Calculated properties

oxygen vacancy (V_O) close to the interface between amorphous SiO2 and amorphous InGaZnO4, 3.3 Å into the amorphous InGaZnO4 from interface 1, at a site bonded to 1 Ga + 1 In + 2 Zn; r²SCAN (remark: one site in one model; one charge is only metastable; includes a wider rearrangement of the stack; not converged with the cell's size; a lower structure may be missing; the same calculation in HSE06 missed its lab check); transition level above valence band of amorphous InGaZnO4 (+2/+1) 2.77 eV